Calculated properties

r2SCAN+rVV10 predicts that Hg₃Zn₂Se₄S (space group Imm2) has a bulk elastic modulus of 60 GPa.
DFT (r2SCAN) predicts that Fe6Ga2Al (space group P-3m1) has a bulk elastic modulus of 158 GPa.
r2SCAN+U gives GeV₃O₉ (space group P1̄) a bulk elastic modulus of 50 GPa.
DFT (r2SCAN) gives CaCd₄S₅ (space group P3m1) a bulk elastic modulus of 55 GPa.
r2SCAN+rVV10 gives MgZnO₂ (space group R3̄m) a bulk elastic modulus of 183 GPa.
r2SCAN+rVV10 predicts that Na6MgO4 (space group P63mc) has a bulk elastic modulus of 60 GPa.
DFT (r2SCAN) predicts that ScRe₂O₆ (space group P2₁/c) has a bulk elastic modulus of 250 GPa.
DFT (PBEsol) predicts that LaThCo₄ (space group F4̄3m) has a bulk elastic modulus of 149 GPa.
DFT (r2SCAN) predicts that MnFeCo₂ (space group Fm3̄m) has a bulk elastic modulus of 200 GPa.
DFT (PBEsol) predicts that wurtzite AlN has a bulk elastic modulus of 201 GPa. Experimentally, it has a bulk modulus of 194 GPa (4-coordinated).
DFT (r2SCAN) predicts that MgNiAl₄ (space group Pmma) has a bulk elastic modulus of 93 GPa.
DFT (r2SCAN) predicts that Sr₃Cu₂Fe₂O₅Se₂ (space group I4/mmm) has a bulk elastic modulus of 99 GPa.
r2SCAN+U predicts that NaNd3MnTi3O12 (space group P1) has a bulk elastic modulus of 155 GPa.
DFT (r2SCAN) predicts that Si₇C (space group P4̄3m) has a bulk elastic modulus of 113 GPa.
r2SCAN+rVV10 predicts that BaCu₂GeSe₄ (space group P3₁21) has a bulk elastic modulus of 54 GPa.
DFT (r2SCAN) predicts that CrPt₂ (space group I4/mmm) has a bulk elastic modulus of 222 GPa.
DFT (r2SCAN) gives MgW₁₅Rh₄₈ (space group Fmm2) a bulk elastic modulus of 304 GPa.
r2SCAN+D4 predicts that TbBiSe₃ (space group R3m) has a bulk elastic modulus of 31 GPa.
r2SCAN+rVV10 predicts that PtSn15Te16 (space group Im-3m) has a bulk elastic modulus of 47 GPa.
DFT (r2SCAN) predicts that Ba₂MnRuO₆ (space group C2/m) has a bulk elastic modulus of 119 GPa.
DFT (r2SCAN) predicts that NdPt3 (space group Pm-3m) has a bulk elastic modulus of 170 GPa.
DFT (r2SCAN) predicts that Na2HgSnS4 (space group I-4) has a bulk elastic modulus of 31 GPa.
r2SCAN+rVV10 predicts that BaZrO3 (space group I4/mcm) has a bulk elastic modulus of 162 GPa.
DFT-LDA gives Mg2Ag5Al (space group Pbam) a bulk elastic modulus of 106 GPa.
r2SCAN+rVV10 predicts that Sn₂Te₂Se (space group R3̄m) has a bulk elastic modulus of 34 GPa.
DFT (r2SCAN) gives Y₃ScO₆ (space group Ia3̄) a bulk elastic modulus of 153 GPa.
DFT (r2SCAN) predicts that Ni4CuZn3 (space group P4/mmm) has a bulk elastic modulus of 177 GPa.
DFT (r2SCAN) predicts that Nb₅S₈ (space group P6₃/mmc) has a bulk elastic modulus of 90 GPa.
r2SCAN+rVV10 gives SbSi₃Te₆ (space group P2₁/m) a bulk elastic modulus of 27 GPa.
r2SCAN+rVV10 gives La₄O₄S₃ (space group Amm2) a bulk elastic modulus of 89 GPa.
DFT (r2SCAN) predicts that Tm₁₃In₂ (space group P1̄) has a bulk elastic modulus of 48 GPa.
DFT (r2SCAN) gives Ni₅Rh₄ (space group I4/mmm) a bulk elastic modulus of 225 GPa.